DFT results

Compound, Symmetry, Method, Remark, Average electron effective mass [m_e]
CsSiN, P4/nmm, r²SCAN-L, "doubtful: the cells may differ in a second way, such as a distortion that only some of them made, so their differences needn't come from the stated change", 1.68